amorphous SiO2 with an amorphous Hf0.5Zr0.5O2 overlayer, O atom (bonded to 3 Zr at 2.02 to 2.09 Å; 2.3 Å from the defect's centre; 5.2 Å into the amorphous Hf0.5Zr0.5O2 from the interface) at an O vacancy (charge 0; 5.6 Å into the amorphous Hf0.5Zr0.5O2 from the interface) in a stack by HSE06 ΔSCF (remark: atoms' shifts narrowly missed their lab check; one small model of the interface; includes a wider rearrangement of the stack) => O 1s core-electron binding energy shift (ΔCEBE), zeroed at the interior average of the amorphous Hf0.5Zr0.5O2 film without the defect -0.06 eV
the reaction RuH2(PF3)4* → RuH2(PF3)3* + PF3* on Al-terminated RuAl(100) precovered with 14.9 Al per nm², 1.61 nm² cell by harmonic transition-state theory on optB88-vdW//rev-vdW-DF2 (remark: the same calculation in rev-vdW-DF2 missed its lab check on clean surfaces' barriers; the layer is metastable; may be too fast, as any rise to the separated fragments isn't counted) => 200 °C forward rate constant, log10(k/s⁻¹) 7.4, 300 °C forward rate constant, log10(k/s⁻¹) 8.5, 400 °C forward rate constant, log10(k/s⁻¹) 9.3, log10 of the reaction probability per gas-surface collision at 300 °C -2.4
gaseous Ni(NMe2), name: (dimethylamido)nickel by binary-encounter-Bethe (BEB) theory on G0W0 levels//ωB97X-D3(BJ) (remark: not checked against measurements) => total cross section for ionization by electron impact at 8 eV 0.113 Å², total cross section for ionization by electron impact at 10 eV 0.775 Å², total cross section for ionization by electron impact at 12 eV 1.53 Å², total cross section for ionization by electron impact at 15 eV 2.94 Å², total cross section for ionization by electron impact at 20 eV 5.70 Å², total cross section for ionization by electron impact at 30 eV 9.57 Å²
Re (space group P63/mmc), free-standing 1.34 nm thick (0001) film, 6 atomic layers by r2SCAN => density of states at the Fermi level 0.633 states/(eV atom)
the reaction HCOOH* → HCO* + OH* on Mo(321) precovered with 5.4 I per nm², 1.11 nm² cell by harmonic transition-state theory on optB88-vdW//rev-vdW-DF2 (remark: the same calculation in rev-vdW-DF2 missed its lab check on clean surfaces' barriers; the layer rearranges into a higher form than its reference, and a lower one may exist; any barrier to entering the layer is left out) => log10 of the unblocked reaction probability per gas-surface encounter at 300 °C (no blocking by the layer) -3.4
gaseous TeMe(NHMe), name: methyl(methylamido)tellurium by binary-encounter-Bethe (BEB) theory on G0W0 levels//ωB97X-D3(BJ) (remark: not checked against measurements) => total cross section for ionization by electron impact at 8 eV 0.0410 Å², total cross section for ionization by electron impact at 10 eV 0.887 Å², total cross section for ionization by electron impact at 12 eV 1.98 Å², total cross section for ionization by electron impact at 15 eV 3.76 Å², total cross section for ionization by electron impact at 20 eV 7.08 Å², total cross section for ionization by electron impact at 30 eV 11.4 Å²
solution-phase reaction S(O)2(OH)(OOH) + SiH2(OH)(SbH2) → H2SO4 + SiH2(OH)(OSbH2) (solvent: water), undissociated solutes at 1 mol L⁻¹ in pure water, no explicit solvent molecules by r2SCAN-D4/SMD//B3LYP-D4 (remark: checked against only a few measurements) => ΔG_rxn at 25 °C -428.9 kJ/mol
bare Rh(111) slab, Hf atom (bonded to 3 N, H and C, and to 3 Rh of the surface) of intact adsorbed HfCp(NMe2)3, 1.01 nm⁻² coverage by r2SCAN+rVV10 (remark: partly dissociated, with a bond stretched by over 18%) => minimum bond distance r_min(Hf–N) 2.09 Å, maximum bond distance r_max(Hf–N) 2.13 Å, interatomic distance between bonded Hf and H atoms 2.13 Å, interatomic distance between bonded Hf and C atoms 2.54 Å, min. Hf-Rh bond length (to surface) 2.62 Å, d_max(Hf–Rh_surf) 2.82 Å
the reaction Ni(tmeda)Cl2(g) + 5 SiH2Cl2(g) → NiSi(s) + tmeda(g) + 4 SiHCl3(g) + 3 H2(g), tmeda: tetramethylethylenediamine by ωB97M(2) with measured sublimation enthalpies and rev-vdW-DF2's formation energy of the solid (remark: the same calculation in ωB97M-V missed its lab check) => reaction enthalpy at 298 K -1.48 eV
amorphous indium gallium zinc oxide with an atomic ratio of In:Ga:Zn = 3:2:1, O atom (bonded to 2 In and 1 Ga; 3.38 Å from the defect) at an O vacancy (charge 0; the missing O was bonded to 3 In; nearest metals In at 1.7 Å, In at 2.0 Å, In at 2.3 Å, Ga at 3.0 Å and Ga at 3.5 Å) by r2SCAN (remark: not checked against measurements; a learned potential made the glass; with the core hole its sign may differ) => initial-state O 1s core-level shift (CLS) from the mean O binding energy in the defect-free film 0.21 eV, initial-state O 1s core-level binding energy shift relative to the same atom in the defect-free structure -0.19 eV
clean (2×2) adatom-reconstructed Si(111) surface, with rest atoms, after uptake of 7.8 I atoms/nm², in-plane supercell area: 1.53 nm2 by HSE06//r2SCAN+rVV10 (remark: a rebuilt layer, which a real surface needn't reach; r2SCAN+rVV10 missed its lab check on level shifts) => vacuum-referenced VBM of the slab's upper half -5.51 eV, conduction band edge of the slab's upper half on the absolute (vacuum) scale -4.04 eV
wurtzite GaN (space group P63mc), Fe on Ga's site next to Ge on Ga's site, charge 0, spin 2, about C1 symmetry, nucleus: Ga with 4 N at 1.90 to 2.00 Å, 3.17 Å from the atom with the most spin by DD-PBE0 on HSE06 geometries (remark: the isotropic part lacks core polarization) => isotropic hyperfine parameter a(⁶⁹Ga) 8.85 MHz, axial hyperfine coupling constant b of ⁶⁹Ga (with A∥ = a + 2b) 0.56 MHz
Si dangling bond back-bonded to two Si and one O near the interface of the Al2O3/SiO2/Si(001) stack, 0.5 Å into the Si from interface 1, the upper (001) face of Si against SiO2, total charge 0, reaction: Si• + H2 → Si-H + H by r2SCAN+rVV10 + transition-state theory with a kT/h prefactor (remark: one path at one site in one model; the released atom ends up bonded, not free; the same calculation in HSE06 missed its lab check) => decadic logarithm of the forward rate constant in 1/s, corrected for zero-point energy, at 125 °C 4.3, decadic logarithm of the forward rate constant in 1/s, corrected for zero-point energy, at 400 °C 8.1, decadic logarithm of the ZPVE-corrected rate constant of the reverse reaction in s⁻¹ at 125 °C 5.4, decadic logarithm of the ZPVE-corrected rate constant of the reverse reaction in s⁻¹ at 400 °C 8.7
reaction RhF6* → RhF5* + F* on Si-terminated MnP-type RhSi(011) (axes b < a < c) precovered with 12.6 Si per nm², periodic surface cell of 1.58 square nanometres by harmonic transition-state theory on r2SCAN+rVV10//rev-vdW-DF2 (remark: the same calculation in rev-vdW-DF2 missed its lab check on clean surfaces' barriers; the surface itself rearranges; the layer rearranges into a higher form than its reference, and a lower one may exist; an adsorbed state may be short-lived; it may split as it lands; the search may have missed a lower arrangement of the layer; no saddle was found on the path; may be too fast, as any rise to the separated fragments isn't counted; further bonds break past the saddle) => 200 °C forward rate constant, log10(k/s⁻¹) 12.9, 300 °C forward rate constant, log10(k/s⁻¹) 13.0, 400 °C forward rate constant, log10(k/s⁻¹) 13.1
O vacancy with 2 H atoms added near the interface between HfO2 and Si(001), in amorphous HfO2, 6.5 Å from interface 1, where the upper (001) face of Si meets HfO2 by HSE06 (remark: one site in one model) => net spin moment, q = +2 0.00 μ_B
amorphous indium gallium zinc oxide with an atomic ratio of In:Ga:Zn = 2:3:1, O atom (bonded to 2 In, 1 Ga and 1 Zn at 1.87 to 2.23 Å), non-defective cell, melt-quench realization 8 by r2SCAN (remark: such values missed their lab check; a learned potential made the glass) => ¹⁷O quadrupolar coupling constant C_Q 2.84 MHz, quadrupolar asymmetry parameter ηQ 0.81